Relaxed structures from a DFT study of C on N's site next to Y on Al's site in AlN (P63mc)

They can include metastable forms, forms that only their symmetry keeps from distorting, and reference structures, such as a clean host or a free molecule. Many lattices were held, and may come from another functional. Learned potentials proposed many of the starting structures, and made any amorphous part.

A supercell with the defect (35 Al, 1 C, 35 N and 1 Y atoms, charge +3), relaxed in r2SCAN:
72
Lattice="-7.7678 -2.6908 -4.9789 7.7678 2.6908 -4.9789 4.6607 -8.0725 4.9789" pbc="T T T"
N 1.584 -1.012 -8.139
N -1.544 -0.881 -8.06
Al 0.001 -1.809 -7.502
N -1.576 -4.466 -5.592
N 4.665 -4.505 -5.561
N 1.558 -4.45 -5.559
N -3.07 -1.812 -5.578
N -0.023 -1.797 -5.599
N 3.127 -1.78 -5.573
N 4.781 0.82 -5.633
Al 4.634 -6.282 -5.157
Al 1.534 -6.248 -4.984
Al -3.105 -3.587 -4.989
Al -0.037 -3.63 -4.992
Al 3.126 -3.624 -4.982
Al -1.562 -0.903 -4.963
Al 4.726 -0.923 -4.985
Al 6.226 1.783 -4.977
Al 1.531 -1.309 -4.856
Al 6.404 -7.281 -3.139
N -4.654 -6.288 -3.058
N -1.553 -6.272 -3.081
N 1.539 -6.266 -3.09
N -3.101 -3.604 -3.1
N 0.002 -3.577 -3.1
N 3.106 -3.591 -3.093
N 6.183 -3.604 -3.086
N -1.513 -0.885 -3.089
N 1.565 -0.881 -3.077
N 4.674 -0.898 -3.102
N 7.762 -0.904 -3.087
N 4.741 -6.372 -2.685
Al -3.094 -7.153 -2.504
Al -0.02 -7.159 -2.484
Al -4.628 -4.507 -2.503
Al -1.546 -4.486 -2.492
Al 1.541 -4.476 -2.487
Al 7.778 -4.426 -2.526
Al -3.021 -1.823 -2.533
Al -0.025 -1.813 -2.474
Al 3.156 -1.794 -2.495
Al 6.22 -1.79 -2.5
Al 9.317 -1.774 -2.477
Al 4.677 0.877 -2.488
Al 2.956 -7.229 -2.409
Al 4.64 -4.361 -2.396
C 5.438 -6.759 -1.538
N -0.028 -7.141 -0.591
N -1.538 -4.52 -0.602
N 1.552 -4.463 -0.592
N 10.864 -4.485 -0.574
N 7.742 -4.354 -0.647
N -0.003 -1.809 -0.607
N 3.124 -1.791 -0.628
N 2.961 -7.191 -0.541
N 4.623 -4.405 -0.529
N -1.536 -9.888 -0.401
Y 7.5 -6.441 -0.19
Al 0.116 -8.905 -0.084
Al 1.557 -1.022 -0.057
Al -1.563 -6.281 0.005
Al 1.47 -6.231 0.028
Al -0.013 -3.602 -0.003
Al 3.062 -3.54 0.034
Al 6.2 -3.522 0.018
Al 4.366 -6.157 0.06
N 0.122 -8.924 1.852
N 4.683 -6.297 1.921
N 1.564 -6.244 1.907
N 7.748 -6.296 2.055
Al 3.075 -7.189 2.486
Al 6.223 -7.189 2.578

A supercell with the defect (35 Al, 1 C, 35 N and 1 Y atoms, charge +3), relaxed in HSE06:
72
Lattice="-7.7678 -2.6908 -4.9789 7.7678 2.6908 -4.9789 4.6607 -8.0725 4.9789" pbc="T T T"
N 1.582 -1.009 -8.144
N -1.544 -0.874 -8.058
Al -0.001 -1.807 -7.507
N -1.579 -4.463 -5.594
N 4.66 -4.488 -5.573
N 1.557 -4.446 -5.559
N -3.076 -1.809 -5.579
N -0.027 -1.793 -5.604
N 3.125 -1.778 -5.574
N 4.788 0.818 -5.635
Al 4.629 -6.279 -5.306
Al 1.531 -6.243 -4.981
Al -3.109 -3.586 -4.992
Al -0.04 -3.626 -4.996
Al 3.123 -3.621 -4.979
Al -1.566 -0.903 -4.965
Al 4.727 -0.923 -4.988
Al 6.228 1.784 -4.977
Al 1.528 -1.298 -4.871
Al 6.39 -7.279 -3.12
N -4.663 -6.283 -3.062
N -1.548 -6.267 -3.083
N 1.548 -6.266 -3.085
N -3.102 -3.607 -3.102
N 0.003 -3.575 -3.103
N 3.111 -3.599 -3.089
N 6.173 -3.608 -3.083
N -1.516 -0.89 -3.094
N 1.565 -0.882 -3.089
N 4.672 -0.896 -3.105
N 7.758 -0.903 -3.089
N 4.781 -6.402 -2.588
Al -0.018 -7.157 -2.483
Al -3.097 -7.128 -2.513
Al -4.633 -4.503 -2.505
Al -1.544 -4.482 -2.492
Al 1.541 -4.475 -2.488
Al 7.768 -4.425 -2.525
Al -3.024 -1.828 -2.535
Al -0.025 -1.811 -2.478
Al 3.155 -1.796 -2.501
Al 6.216 -1.79 -2.502
Al 9.312 -1.771 -2.477
Al 4.678 0.879 -2.489
Al 2.964 -7.225 -2.393
Al 4.639 -4.372 -2.378
C 5.459 -6.79 -1.463
N -0.034 -7.143 -0.591
N -1.538 -4.521 -0.602
N 1.548 -4.461 -0.593
N 10.847 -4.489 -0.584
N 7.739 -4.349 -0.646
N -0.003 -1.806 -0.61
N 3.121 -1.787 -0.634
N 2.96 -7.185 -0.523
N 4.618 -4.406 -0.509
N -1.54 -9.885 -0.418
Y 7.525 -6.43 -0.188
Al 0.11 -8.905 -0.078
Al 1.556 -1.017 -0.059
Al -1.568 -6.28 0.007
Al 1.462 -6.229 0.026
Al -0.015 -3.598 -0.005
Al 3.057 -3.534 0.031
Al 6.199 -3.517 0.017
Al 4.362 -6.152 0.099
N 0.113 -8.928 1.858
N 1.552 -6.241 1.905
N 4.672 -6.293 1.97
N 7.751 -6.293 2.044
Al 3.048 -7.2 2.478
Al 6.238 -7.197 2.566

A supercell with the defect (35 Al, 1 C, 35 N and 1 Y atoms, charge +3), relaxed in PBEsol:
72
Lattice="-7.7678 -2.6908 -4.9789 7.7678 2.6908 -4.9789 4.6607 -8.0725 4.9789" pbc="T T T"
N 1.583 -1.024 -8.141
N -1.544 -0.878 -8.062
Al -0.003 -1.81 -7.505
N -1.576 -4.468 -5.592
N 4.663 -4.505 -5.555
N 1.556 -4.449 -5.56
N -3.07 -1.813 -5.585
N -0.029 -1.794 -5.603
N 3.128 -1.778 -5.574
N 4.765 0.83 -5.627
Al 4.637 -6.284 -5.137
Al 1.535 -6.247 -4.985
Al -3.106 -3.587 -4.992
Al -0.036 -3.626 -4.994
Al 3.122 -3.619 -4.983
Al -1.565 -0.902 -4.963
Al 4.722 -0.92 -4.987
Al 6.221 1.786 -4.978
Al 1.528 -1.278 -4.871
Al 6.42 -7.291 -3.136
N -4.652 -6.292 -3.056
N -1.555 -6.271 -3.08
N 1.539 -6.262 -3.092
N -3.102 -3.601 -3.1
N 0 -3.576 -3.101
N 3.106 -3.595 -3.093
N 6.182 -3.608 -3.085
N -1.513 -0.882 -3.088
N 1.565 -0.879 -3.076
N 4.675 -0.899 -3.104
N 7.76 -0.906 -3.088
N 4.751 -6.384 -2.674
Al -3.093 -7.157 -2.498
Al -0.019 -7.158 -2.491
Al -4.626 -4.51 -2.502
Al -1.547 -4.484 -2.494
Al 1.539 -4.474 -2.489
Al 7.777 -4.428 -2.526
Al -3.022 -1.821 -2.531
Al -0.023 -1.811 -2.479
Al 3.155 -1.796 -2.502
Al 6.218 -1.794 -2.502
Al 9.316 -1.772 -2.477
Al 4.675 0.878 -2.498
Al 2.955 -7.226 -2.409
Al 4.639 -4.369 -2.396
C 5.446 -6.773 -1.53
N -0.029 -7.138 -0.597
N -1.54 -4.518 -0.603
N 1.552 -4.461 -0.592
N 10.863 -4.483 -0.568
N 7.743 -4.363 -0.642
N -0.01 -1.809 -0.608
N 3.127 -1.795 -0.631
N 2.961 -7.191 -0.539
N 4.627 -4.414 -0.526
N -1.529 -9.89 -0.399
Y 7.487 -6.438 -0.195
Al 0.118 -8.902 -0.089
Al 1.556 -1.026 -0.063
Al -1.565 -6.279 0.004
Al 1.469 -6.229 0.028
Al -0.015 -3.601 -0.005
Al 3.064 -3.544 0.035
Al 6.2 -3.525 0.019
Al 4.375 -6.168 0.072
N 0.128 -8.919 1.848
N 4.684 -6.3 1.934
N 1.565 -6.243 1.91
N 7.747 -6.295 2.038
Al 3.076 -7.187 2.492
Al 6.225 -7.189 2.583

A supercell with the defect (35 Al, 1 C, 35 N and 1 Y atoms, charge +3), relaxed in RPBE:
72
Lattice="-7.7678 -2.6908 -4.9789 7.7678 2.6908 -4.9789 4.6607 -8.0725 4.9789" pbc="T T T"
N 1.585 -1.026 -8.137
N -1.544 -0.881 -8.064
Al -0.003 -1.81 -7.504
N -1.575 -4.469 -5.592
N 4.665 -4.512 -5.551
N 1.556 -4.448 -5.561
N -3.068 -1.814 -5.582
N -0.028 -1.792 -5.603
N 3.128 -1.775 -5.575
N 4.763 0.83 -5.625
Al 4.637 -6.285 -5.089
Al 1.535 -6.248 -4.987
Al -3.105 -3.587 -4.99
Al -0.036 -3.626 -4.995
Al 3.124 -3.62 -4.986
Al -1.563 -0.902 -4.962
Al 4.724 -0.919 -4.986
Al 6.221 1.786 -4.979
Al 1.528 -1.288 -4.865
Al 6.427 -7.295 -3.138
N -4.648 -6.294 -3.055
N -1.556 -6.272 -3.079
N 1.537 -6.262 -3.094
N -3.101 -3.601 -3.099
N 0.001 -3.575 -3.101
N 3.104 -3.591 -3.096
N 6.186 -3.607 -3.086
N -1.51 -0.88 -3.086
N 1.566 -0.874 -3.076
N 4.676 -0.899 -3.104
N 7.761 -0.906 -3.088
N 4.735 -6.372 -2.717
Al -3.09 -7.165 -2.496
Al -0.019 -7.158 -2.49
Al -4.623 -4.512 -2.502
Al -1.546 -4.485 -2.495
Al 1.54 -4.474 -2.49
Al 7.78 -4.428 -2.524
Al -3.019 -1.82 -2.529
Al -0.022 -1.81 -2.478
Al 3.155 -1.794 -2.501
Al 6.22 -1.794 -2.502
Al 9.318 -1.773 -2.477
Al 4.677 0.877 -2.495
Al 2.951 -7.229 -2.414
Al 4.639 -4.363 -2.402
C 5.433 -6.767 -1.556
N -0.028 -7.138 -0.595
N -1.539 -4.518 -0.604
N 1.553 -4.462 -0.593
N 10.869 -4.481 -0.564
N 7.743 -4.368 -0.64
N -0.01 -1.81 -0.608
N 3.128 -1.795 -0.63
N 2.959 -7.194 -0.545
N 4.629 -4.412 -0.532
N -1.531 -9.89 -0.394
Y 7.476 -6.448 -0.189
Al 0.119 -8.902 -0.091
Al 1.556 -1.027 -0.062
Al -1.565 -6.28 0.004
Al 1.47 -6.229 0.03
Al -0.014 -3.601 -0.005
Al 3.065 -3.544 0.036
Al 6.202 -3.525 0.019
Al 4.372 -6.168 0.057
N 0.132 -8.918 1.849
N 4.691 -6.302 1.916
N 1.57 -6.244 1.913
N 7.747 -6.296 2.047
Al 3.085 -7.183 2.495
Al 6.221 -7.185 2.592
